Compound  Case  Functional  Remark  Calculated mean energy of the majority-spin Be p level in the gap above the valence band edge [eV]  Calculated minimum energy of the majority-spin Be p impurity band in the band gap, measured from the valence-band edge [eV]  Calculated top of the majority-spin-channel Be p defect band in the gap, referenced to the VBM [eV]  Filling fraction of the majority-spin Be p impurity level within the gap [%]  Be-projected weight of the majority-spin Be p level within the bandgap [%]
4H-SiC:Be (P63mc, [Be] = 3.0×10²¹ cm⁻³, 6.25% of C sites)  periodic neutral impurity centers of 3m symmetry, pseudo-cubic site with a first shell of 4 Si, pristine r2SCAN lattice vectors, non-SOC calculation  r²SCAN  not checked against measurements; another form is close in energy, and other methods may prefer it; the valence band edge is ill-defined  0.68  0.10  1.01  96  29